Calculated properties

When Ca<sub>2</sub>ScRh<sub>7</sub>P<sub>3</sub> (I-4m2, no. 119) is calculated with DFT (r2SCAN), the plasma energy is 3.21 eV, the RMS Fermi velocity is 3.58 ×10⁵ m/s, the ρ·λ is 18.5 ×10⁻¹⁶ Ω m², the ħω_p,min is 1.84 eV, the maximum plasma energy ħω_p is 3.71 eV and the ρλ product along the best axis is 13.9 ×10⁻¹⁶ Ω m².
We ran DFT (r2SCAN) on PdAuSn<sub>2</sub> (P-3m1, no. 164) and found that its plasma energy is 6.97 eV, its RMS Fermi velocity is 11.1 ×10⁵ m/s, its ρ·λ is 11.5 ×10⁻¹⁶ Ω m², its ħω_p,min is 6.37 eV, its maximum plasma energy ħω_p is 7.26 eV and its ρλ product along the best axis is 10.9 ×10⁻¹⁶ Ω m².
We ran DFT (r2SCAN) on Y<sub>2</sub>Rh<sub>2</sub>Al (C2/c, no. 15) and found that its plasma energy is 2.47 eV, its RMS Fermi velocity is 3.14 ×10⁵ m/s, its ρ·λ is 27.9 ×10⁻¹⁶ Ω m², its ħω_p,min is 1.77 eV, its maximum plasma energy ħω_p is 2.98 eV and its ρλ product along the best axis is 20.0 ×10⁻¹⁶ Ω m².
We ran DFT (r2SCAN) on TaW2Si6 (C222) and found that its plasma energy is 2.94 eV, its RMS Fermi velocity is 4.63 ×10⁵ m/s, its ρ·λ is 27.5 ×10⁻¹⁶ Ω m², its ħω_p,min is 2.20 eV, its maximum plasma energy ħω_p is 3.97 eV and its ρλ product along the best axis is 14.8 ×10⁻¹⁶ Ω m².
We ran DFT (r2SCAN) on Nb2Mn3Pt4 (C2/m) and found that its plasma energy is 2.44 eV, its RMS Fermi velocity is 2.48 ×10⁵ m/s, its ρ·λ is 22.9 ×10⁻¹⁶ Ω m², its ħω_p,min is 1.80 eV, its maximum plasma energy ħω_p is 3.06 eV and its ρλ product along the best axis is 14.5 ×10⁻¹⁶ Ω m².
We ran DFT (r2SCAN) on CaLaMg<sub>2</sub>Au<sub>4</sub> (P4/mmm, no. 123) and found that its plasma energy is 5.49 eV, its RMS Fermi velocity is 6.63 ×10⁵ m/s, its ρ·λ is 11.9 ×10⁻¹⁶ Ω m², its ħω_p,min is 5.43 eV, its maximum plasma energy ħω_p is 5.61 eV and its ρλ product along the best axis is 11.1 ×10⁻¹⁶ Ω m².
We ran DFT (r2SCAN) on Ag<sub>3</sub>AmSe<sub>3</sub> (R-3, no. 148) and found that its plasma energy is 1.15 eV, its RMS Fermi velocity is 1.67 ×10⁵ m/s, its ρ·λ is 67.0 ×10⁻¹⁶ Ω m², its ħω_p,min is 1.03 eV, its maximum plasma energy ħω_p is 1.36 eV and its ρλ product along the best axis is 49.3 ×10⁻¹⁶ Ω m².
When Ir<sub>2</sub>ZnAl<sub>8</sub> (C2/m, no. 12) is calculated with DFT (r2SCAN), the plasma energy is 4.09 eV, the RMS Fermi velocity is 6.67 ×10⁵ m/s, the ρ·λ is 21.6 ×10⁻¹⁶ Ω m², the ħω_p,min is 3.61 eV, the maximum plasma energy ħω_p is 4.76 eV and the ρλ product along the best axis is 16.1 ×10⁻¹⁶ Ω m².
When TiNbMoMn (F-43m, no. 216) is calculated with DFT (r2SCAN), the plasma energy is 4.23 eV, the RMS Fermi velocity is 3.17 ×10⁵ m/s and the ρ·λ is 9.76 ×10⁻¹⁶ Ω m².
When Sc<sub>2</sub>MnGe<sub>2</sub> (P4/mbm, no. 127) is calculated with DFT (r2SCAN), the plasma energy is 2.75 eV, the RMS Fermi velocity is 3.54 ×10⁵ m/s, the ρ·λ is 25.3 ×10⁻¹⁶ Ω m², the ħω_p,min is 2.56 eV, the maximum plasma energy ħω_p is 2.83 eV and the ρλ product along the best axis is 25.2 ×10⁻¹⁶ Ω m².
We ran DFT (r2SCAN) on Ba<sub>3</sub>InSb<sub>2</sub>O<sub>9</sub> (P-3m1, no. 164) and found that its plasma energy is 2.87 eV, its RMS Fermi velocity is 9.68 ×10⁵ m/s, its ρ·λ is 57.8 ×10⁻¹⁶ Ω m², its ħω_p,min is 1.73 eV, its maximum plasma energy ħω_p is 3.29 eV and its ρλ product along the best axis is 43.9 ×10⁻¹⁶ Ω m².
We ran DFT (r2SCAN) on SrPtGaGe<sub>2</sub> (I-4m2, no. 119) and found that its plasma energy is 4.28 eV, its RMS Fermi velocity is 7.43 ×10⁵ m/s, its ρ·λ is 20.8 ×10⁻¹⁶ Ω m², its ħω_p,min is 3.13 eV, its maximum plasma energy ħω_p is 4.75 eV and its ρλ product along the best axis is 17.4 ×10⁻¹⁶ Ω m².
When Mg<sub>3</sub>Ag<sub>12</sub>Ga (P4/mmm, no. 123) is calculated with DFT (r2SCAN), the plasma energy is 7.56 eV, the RMS Fermi velocity is 11.6 ×10⁵ m/s, the ρ·λ is 10.4 ×10⁻¹⁶ Ω m², the ħω_p,min is 7.30 eV, the maximum plasma energy ħω_p is 7.68 eV and the ρλ product along the best axis is 10.0 ×10⁻¹⁶ Ω m².
We ran DFT (r2SCAN) on Ni<sub>2</sub>RhGa<sub>3</sub> (P4/mmm, no. 123) and found that its plasma energy is 5.55 eV, its RMS Fermi velocity is 6.64 ×10⁵ m/s, its ρ·λ is 11.0 ×10⁻¹⁶ Ω m², its ħω_p,min is 5.01 eV, its maximum plasma energy ħω_p is 5.81 eV and its ρλ product along the best axis is 10.2 ×10⁻¹⁶ Ω m².
We ran DFT (r2SCAN) on Fe<sub>2</sub>Co (P2<sub>1</sub>/m, no. 11) and found that its plasma energy is 6.50 eV, its RMS Fermi velocity is 7.17 ×10⁵ m/s, its ρ·λ is 9.97 ×10⁻¹⁶ Ω m², its ħω_p,min is 6.33 eV, its maximum plasma energy ħω_p is 6.63 eV and its ρλ product along the best axis is 9.17 ×10⁻¹⁶ Ω m².
When Ta<sub>2</sub>Ga<sub>2</sub>Al (C2/c, no. 15) is calculated with DFT (r2SCAN), the plasma energy is 3.71 eV, the RMS Fermi velocity is 4.53 ×10⁵ m/s, the ρ·λ is 16.9 ×10⁻¹⁶ Ω m², the ħω_p,min is 3.48 eV, the maximum plasma energy ħω_p is 4.01 eV and the ρλ product along the best axis is 14.5 ×10⁻¹⁶ Ω m².